Calculated properties

Hf2Ga2N [No. 194] by DFT-r2SCAN => ΔHf -0.92 eV atom⁻¹
Si3O3N2 [Cmc21], (010) surface by DFT-r2SCAN => valence band maximum below the vacuum level 7.35 eV
La15Pt44B16(001) surface [No. 75] by DFT-r2SCAN => surface energy σ 1.30 J/m²
BaGe [No. 63] by r2SCAN+rVV10 => mean specific surface energy of the Wulff polyhedron 0.53 J/m², fraction of the Wulff shape covered by the predominant {hkl} family 49 %, flatness of the Wulff construction 1.34, elongation of the Wulff shape 1.24, equilibrium morphology sphericity 0.85, formation energy of a 5 nm nanoparticle -0.593 eV atom⁻¹
α-Lu2Si2O7 by DFT-r2SCAN => ΔHf -3.45 eV atom⁻¹
CuNbWO6 [No. 146] by r2SCAN+U => magnetic moment per atom 0.00 μB/atom
Ca7Sc2O10 [No. 63] by DFT-r2SCAN => theoretical density 3.55 g/cm3, formation energy with respect to competing phases 48 meV/atom, cohesive energy per atom 6.03 eV atom⁻¹
Ti17Ru25Rh6Ge16 [No. 217] by DFT-r2SCAN => G 93 GPa, Young's modulus 248 GPa